DFT results

Formula; Symmetry; Theory; Chain binding energy [meV/Å]
IrO(NO3)2; P1; r²SCAN+rVV10; 125